Calculated properties

| Formula | Symmetry | Case | Functional | Remark | Result |
|---|---|---|---|---|---|
| NbMoCo2Si2 | Pmn21 | - | hybrid DFT (HSE06) | - | DOS near EF (about ±0.4 eV) 0.334 states/eV per atom; ΔE_mix vs. Pnma NbCoSi and Pnma MoCoSi -9.433 meV/atom |
| hexagonal Pd2InSb | P-6m2 | point defect Sn_{In}, 1 in 8 | DFT (r2SCAN) | - | ΔE_sub 0.0 eV |
| RbKCd2As2 | P-3m1 | (11-20) surface, 6.8 Å film | hybrid DFT (HSE06) | - | specific surface energy 0.5 J m⁻² |
| Zr2N | I41/amd | - | DFT (PBEsol) | - | DOS near EF (about ±0.2 eV) 0.409 states/eV per atom |
| monoclinic NbW3S3Se5 | Pm | point defect Va_{S}⁰ (site 3 of 3), 24-atom cell | optB88-vdW | - | DOS near EF (about ±0.4 eV) 0.315 states/eV per atom |
| hexagonal Cr4GeC2As | P-6m2 | (11-20) slab, 5.9 Å film | PBEsol+DMFT | - | max. long-lived d moment (PM state) 1.855 μ_B; maximum instantaneous local moment of a d shell 2.602 μ_B |
| orthorhombic Nb3CN2 | Immm | (001) slab, 9.4 Å film | DFT (r2SCAN) | - | specific surface energy 2.0 J m⁻² |
| cubic FrAt (francium astatide) | Pm-3m | point defect Fr_{i}⁰, 32-atom cell | DFT (PBEsol) | doubtful: the moment doesn't fit the electron count, so bands are partly filled on this k-mesh | net magnetic moment of the simulation cell (spin only) 0.504 μ_B; largest local magnetic moment (spin contribution) 0.016 μ_B |
| Ba5Pt2In | Fmmm | neutral Ba vacancy (14-fold site), 32-atom cell, from the pure elements | DFT (PBEsol) | - | E_form 0.7 eV |
| tetragonal Cd2OSe | I-42d | - | vdW-DF3-opt2 | - | calculated energy band gap 0.0 eV |
| tetragonal Nb5Se2 | I4/mmm | isolated sheet, 2 layers | DFT-LDA | - | DOS near EF (about ±0.2 eV) 0.765 states/eV per atom |
| L12 VRh3 | - | (111) slab, 4.3 Å film | DFT (r2SCAN) | - | WF 5.0 eV |
| Al4HfZr2C6 | R3m | neutral C vacancy (site 1 of 6), 52-atom cell | DFT (PBEsol) | - | DOS near EF (about ±0.4 eV) 0.096 states/eV per atom |
| rhombohedral ordered Hf0.75Ti0.25S2 | R-3m | isolated sheet, 2 layers | r2SCAN+SOC | - | ionization energy 6.4 eV |
| triclinic ordered MoS0.25Se1.25Te0.5 | P1 | point defect Va_{Mo}⁰ (site 2 of 4), 24-atom cell, from the pure elements | MS-B86bl | doubtful: it includes the strain energy of another functional's geometry | E_form 4.0 eV |
| tetragonal Co3PtNi2 | I41/amd | - | LDA+SOC | - | magnetic moment 1.1 μB per atom |